r2SCAN meta-GGA run on germanium, In-vacancy complex, at the measured lattice, charge -1 (remark: such values missed their lab check; the ground state's spin is unsure; one k-point can split like atoms by about 0.3 eV) finished: initial-state ΔEB(Ge 2p) w.r.t. perfect crystal (avg. of 4 atoms at r = 4.9 Å from defect center, higher-valued of 2 site types at this r) = -0.09 eV